Computed values

Q: What does PBE0 give for a C_N center (site 5 of 6) in In1 N2 Sc1 in Pmm2 (with 8.33% carbon) (remark: doubtful)?
A: The calculated widest gap near the Fermi level is 1.549 eV, the net spin moment of the cell is 0.500 μB and the largest spin moment on one atom is 0.150 μB.

Q: What does DFT (r2SCAN) give for a neutral V_Zn center (site 2 of 2) in Mg1 O3 Zn2 in R3 (supercell of 24 atoms)?
A: The mean outward shift of the defect site's first shell of neighbours is 0.225 Å and the largest shift of a host atom is 0.256 Å.